r2SCAN on r2SCAN+rVV10 geometries gives a C atom (bonded to 3 H and C) of intact adsorbed acetic acid on Ru(0001), with a quarter layer of O in hcp hollows (2×2) (coverage 0.99 per nm²) a ground-state q_Bader(C) of 0.05 e.
r2SCAN on r2SCAN+rVV10 geometries predicts that a C atom (in C4H10Al; bonded to 3 H and C; 1.5 Å above the adsorbate-free surface's top heavy atom) of the adsorbed product of the step O-H* + AlEt3 → O-AlEt2* + C2H6 on α-cristobalite SiO2(101) surface with 4.9 single silanol groups per nm² (θ = 0.61 nm⁻²) (remark: the product may have lower forms) has a ground-state q_Bader(C) of 0.09 e, a Bader charge on core-ionised C, counting the hole's positive charge of -1.07 e and an adsorbate Bader electron gain in the core-hole state (overstates charge transfer) of 0.06.
r2SCAN on r2SCAN+rVV10 geometries gives a C atom (in C12H15HfO; bonded to 3 C and Hf; one of 2 alike) of the adsorbed product of the step O-Hf(MeCp)2(OMe)* + H2O → O-Hf(MeCp)2(OH)* + MeOH (earlier: Hf(MeCp)2Me(OMe) binds at O-H and loses Me as CH4) on hydroxylated monoclinic HfO2(-111), with 2.3 terminal OH and 2.3 bridging OH per nm² (coverage 0.76 per nm²) (remark: the product may have lower forms) a ground-state q_Bader(C) of -0.17 e, a Bader charge on core-ionised C, counting the hole's positive charge of -1.26 e, an adsorbate Bader electron gain in the core-hole state (overstates charge transfer) of 0.15 and a difference between the highest and lowest initial-state C 1s shifts of like atoms of 0.16 eV.
r2SCAN on r2SCAN+rVV10 geometries gives a C atom (bonded to 3 H and Al; one of 2 alike) of intact adsorbed AlMe2Cl on clean amorphous Al2O3 surface (θ = 0.90 nm⁻²) (remark: one small patch, and a learned potential made the glass; at best metastable, as a reacted form is lower) a ground-state q_Bader(C) of -0.75 e, a Bader charge on core-ionised C, counting the hole's positive charge of -1.40 e, an adsorbate Bader electron gain in the core-hole state (overstates charge transfer) of 0.06 and a difference between the highest and lowest initial-state C 1s shifts of like atoms of 0.20 eV.